Computed values

| Compound | Symmetry | System | Method | Result |
|---|---|---|---|---|
| 4H-SnS₂ | - | sheared by +5.4% between the [0001] and [11̄00] axes | HSE06+D3 | mean distance to the nearest neighbour 2.554 Å; shortest distance from Sn to its first shell of neighbours 2.553 Å; longest distance from Sn to its first shell of neighbours 2.562 Å |
| Sc₃Ru₂Tl | P4/mmm, #123 | at the lattice parameters of Sc₃Ru₂Al | DFT-r2SCAN | mean distance to the nearest neighbour 2.767 Å; mean distance from the Tl site to its 14 nearest neighbours 3.129 Å |
| YC | R-3m | on the lattice of YB | DFT-r2SCAN | mean distance to the nearest neighbour 2.252 Å; mean distance from the C site to its 3 nearest neighbours 1.932 Å |
| Ta₆AgPd₃ | Amm2, #38 | at the lattice parameters of Ta₆AgAu₃ | DFT-r2SCAN | mean distance to the nearest neighbour 2.791 Å; mean distance from the Pd site to its 14 nearest neighbours 3.010 Å |
| Sc₃NiCu₂ | P4/mmm, #123 | at the lattice parameters of Sc₃NiZn₂ | DFT-r2SCAN | mean distance to the nearest neighbour 2.820 Å; mean distance from the Cu site to its 14 nearest neighbours 3.033 Å |
| ordered CsAgSe₀.₅Te₀.₅ | P6̄m2, #187 | at the lattice parameters of Rb₂Ag₂SeTe | DFT-r2SCAN | mean distance to the nearest neighbour 3.020 Å; mean distance from the Cs site to its 12 nearest neighbours 3.703 Å |
| ordered Mg₀.₆Zn₀.₄Te | I4̄m2, #119 | at the lattice parameters of Cd₃Zn₂Te₅ | DFT-HSE06 | mean distance to the nearest neighbour 2.750 Å; mean distance from the Mg site to its 4 nearest neighbours 2.811 Å |
| LuRhF₆ | R3̄, #148 | - | DFT-r2SCAN | mean distance to the nearest neighbour 1.997 Å; mean distance from the Lu site to its 6 nearest neighbours 2.135 Å |
| hcp Ni | - | sheared by +4.5% between the [11̄00] and [112̄0] axes | DFT-r2SCAN | mean distance to the nearest neighbour 2.396 Å; shortest distance from Ni to its first shell of neighbours 2.396 Å; longest distance from Ni to its first shell of neighbours 2.491 Å |
| TiSn₂Se₆ | C2/m, #12 | at the lattice parameters of ZrSn₂Se₆ | r2SCAN+D3(BJ) | mean distance to the nearest neighbour 2.651 Å; mean distance from the Ti site to its 6 nearest neighbours 2.611 Å |
| ZrW₂AlC₂ | P6₃/mmc, #194 | at the lattice parameters of ZrTa₂AlC₂ | DFT-r2SCAN | mean distance to the nearest neighbour 2.308 Å; mean distance from the W site to its 3 nearest neighbours 2.162 Å |
| CdGa₂Se₄ | P4̄2m, #111 | at the lattice parameters of CdGa₂S₄ | DFT-r2SCAN | mean distance to the nearest neighbour 2.397 Å; mean distance from the Se site to its 3 nearest neighbours 2.428 Å |
| Mo | Im-3m | +1.6% biaxial strain in the (110) plane, other dimensions held | DFT-r2SCAN | mean distance to the nearest neighbour 2.743 Å; shortest distance from Mo to its first shell of neighbours 2.743 Å; longest distance from Mo to its first shell of neighbours 2.772 Å |
| Ti2BTe | R-3m | on the lattice of Hf2BTe | DFT-r2SCAN | mean distance to the nearest neighbour 2.543 Å; mean distance from the Ti site to its 3 nearest neighbours 2.381 Å |
| Hf₂GaO | R3m, #160 | at the lattice parameters of Ti₂GaO | DFT-r2SCAN | mean distance to the nearest neighbour 2.309 Å; mean distance from the Hf site to its 3 nearest neighbours 2.192 Å |
| Sr₂PbO₄ | I4/mmm, #139 | at the lattice parameters of Sr₂GeO₄ | DFT-r2SCAN | mean distance to the nearest neighbour 2.065 Å; mean distance from the Pb site to its 6 nearest neighbours 1.986 Å |
| RbCdAs | P4/nmm | on the lattice of KCdAs | DFT-PBEsol | mean distance to the nearest neighbour 2.981 Å; mean distance from the Rb site to its 9 nearest neighbours 3.497 Å |
| SnGe₂N₄ | Imma, #74 | ε_biax = +1.5% in the (010) plane, all other strains zero | DFT-r2SCAN | mean distance to the nearest neighbour 1.980 Å; shortest distance from N to its first shell of neighbours 1.910 Å; longest distance from N to its first shell of neighbours 2.161 Å |
| Ag₃In | P6̄m2, #187 | at the lattice parameters of Ag₃Al | DFT-r2SCAN | mean distance to the nearest neighbour 2.807 Å; mean distance from the In site to its 12 nearest neighbours 2.894 Å |
| In₄AlGaP₄Sb₂ | P1, #1 | at the lattice parameters of In₄AlGaAs₄Sb₂ | DFT-r2SCAN | mean distance to the nearest neighbour 2.551 Å; mean distance from the P site to its 4 nearest neighbours 2.576 Å |
| RbAgAu₂Se₂ | C2/m, #12 | at the lattice parameters of CsAgAu₂Se₂ | DFT-r2SCAN | mean distance to the nearest neighbour 2.670 Å; mean distance from the Rb site to its 18 nearest neighbours 4.102 Å |
| K₃LuTa₂O₈ | P3̄m1, #164 | at the lattice parameters of K₃LuV₂O₈ | DFT-r2SCAN | mean distance to the nearest neighbour 2.022 Å; mean distance from the Ta site to its 4 nearest neighbours 1.843 Å |
| NbSe₂H | R3m, #160 | at the lattice parameters of NbS₂H | r2SCAN+D3(BJ) | mean distance to the nearest neighbour 2.257 Å; mean distance from the Se site to its 6 nearest neighbours 2.601 Å |
| GaAl3N4 | R-3m | -3% biaxial strain in the (0001) plane, other dimensions held | DFT-r2SCAN | mean distance to the nearest neighbour 1.992 Å; shortest distance from N to its first shell of neighbours 1.980 Å; longest distance from N to its first shell of neighbours 2.046 Å |
| MgTiF₆ | Fm3̄m, #225 | at the lattice parameters of MgHfF₆ | DFT-HSE06 | mean distance to the nearest neighbour 1.916 Å; mean distance from the Ti site to its 6 nearest neighbours 1.892 Å |
| ordered CaAs₀.₂₅P₂.₇₅ | P1, #1 | ε_biax = +2% in the (100) plane, all other strains zero | DFT-r2SCAN | mean distance to the nearest neighbour 2.389 Å; shortest distance from Ca to its first shell of neighbours 2.908 Å; longest distance from Ca to its first shell of neighbours 4.067 Å |
| RbPt₂Se₃ | R3̄m, #166 | at the lattice parameters of CsPt₂Se₃ | DFT-r2SCAN | mean distance to the nearest neighbour 2.650 Å; mean distance from the Rb site to its 19 nearest neighbours 4.119 Å |
| Ir2NiSi6 | P-3m1 | on the lattice of Co2NiSi6 | DFT-r2SCAN | mean distance to the nearest neighbour 2.275 Å; mean distance from the Ir site to its 8 nearest neighbours 2.334 Å |
| W₃Ta | R3̄m, #166 | at the lattice parameters of W₃Fe | DFT-r2SCAN | mean distance to the nearest neighbour 2.680 Å; mean distance from the Ta site to its 8 nearest neighbours 2.688 Å |
| SrInCuS3 | Cmcm | on the lattice of SrYCuS3 | DFT-r2SCAN | mean distance to the nearest neighbour 2.511 Å; mean distance from the In site to its 6 nearest neighbours 2.689 Å |
| Pb₂Zn₃S₃Se₂ | R3m, #160 | at the lattice parameters of Hg₂Zn₃S₃Se₂ | DFT-r2SCAN | mean distance to the nearest neighbour 2.418 Å; mean distance from the Pb site to its 4 nearest neighbours 2.784 Å |
| Sr₂PtO₄ | Imma, #74 | at the lattice parameters of Ca₂PtO₄ | DFT-r2SCAN | mean distance to the nearest neighbour 2.079 Å; mean distance from the Sr site to its first shell of neighbours 2.320 Å |